{"formula": "CsRhTe2", "sg": "P6_3/mmc, #194", "case": "(0001) facet", "xc": "r2SCAN+rVV10", "IP [eV]": 1.35}
{"formula": "HoScHg", "sg": "Pnma, #62", "case": "(101) facet", "xc": "r2SCAN", "electron work function [eV]": 3.33}
{"formula": "Cu5V2O8", "sg": "P2_1/c, #14", "xc": "r2SCAN+U", "average volume per atom [Å3/atom]": 12.7}
{"formula": "La4Ga3AlO12", "sg": "P-1, #2", "xc": "HSE06", "computed Eg [eV]": 5.79}
{"formula": "LaCuOS", "sg": "P4/nmm", "case": "bands: hse06, direction: fastest, kelvin: 300, field: 100, length: 50", "xc": "ensemble Monte Carlo (on r2SCAN's valleys corrected by HSE06)", "average electron transit velocity for the first 50 nm traveled in a 100 kV/cm field [10⁷ cm/s]": 0.55, "longitudinal electron mobility (∥ E, Monte Carlo) [cm2/V·s]": 70}
{"formula": "La2FeRhO6", "sg": "P2_1/c, #14", "case": "(11-2) facet", "xc": "r2SCAN", "surface energy γ [J/m²]": 1.33}
{"formula": "CdBe4Te5", "sg": "I-4", "xc": "HSE06", "computed lowest direct bandgap [eV]": 3.31}
{"formula": "TiNb4W2Zn", "sg": "P4mm, #99", "case": "spin-orbit: if heavy", "xc": "Eliashberg theory (on r2SCAN's linear response, with PBEsol's spin-orbit correction)", "clean-limit coherence length (r2SCAN, with any SOC correction) [nm]": 72, "r2SCAN Fermi-surface spread of the superconducting gap Δk, including any spin-orbit correction [%]": 51, "electron–phonon coupling constant times mean square phonon energy (r2SCAN, including any spin–orbit correction) [meV²]": 241}
{"formula": "NdAsSe", "sg": "P2_1/m, #11", "xc": "r2SCAN+rVV10", "E_f [eV per atom]": -1.72}
{"formula": "ThTiO4", "sg": "I4_1/a, #88", "xc": "r2SCAN", "optical permittivity ε_opt": 4.80, "minimum optical phonon frequency at q = 0 [cm^-1]": 112, "highest zone-centre phonon wavenumber with the longitudinal-optical (LO) correction [cm^-1]": 814, "mean polar phonon frequency [cm^-1]": 189}
{"formula": "KLi2Ba4Ru2H15", "sg": "P-3m1, #164", "xc": "r2SCAN", "G [GPa]": 22.6, "elastic modulus (E) [GPa]": 56.3}
{"formula": "Ba2Ni2Ir", "sg": "R-3m", "xc": "r2SCAN+rVV10", "middle principal plasma frequency normalised by the highest": 1, "solar absorptance αs (flat surface) [%]": 50, "light transmittance τv of a layer of thickness 10 nm under daylight illumination [%]": 37, "LSPR quality factor −ε′/ε″ (λ = 633 nm)": 0.00, "reflectivity at 633 nm [%]": 46, "polarization-dependent reflectance difference (633 nm) [points]": 25}
{"formula": "KMn2HTe2", "sg": "P4/mmm, #123", "xc": "r2SCAN+rVV10", "maximum on-site magnetic moment [μB]": 3.79, "saturation magnetization [T]": 0.00, "ferromagnetic stabilization energy relative to the lowest competing magnetic order [meV per magnetic atom]": -315}
{"formula": "TbScSe2", "sg": "R-3m, #166", "xc": "r2SCAN", "E_f [eV per atom]": -1.91}
{"formula": "YW2Si2C", "sg": "P4/mmm, #123", "xc": "r2SCAN", "net magnetization [μB per atom]": 0.00}
{"formula": "Cu2HgSnTe2I2", "sg": "Pmma", "xc": "r2SCAN", "net magnetization [μB per atom]": 0.00}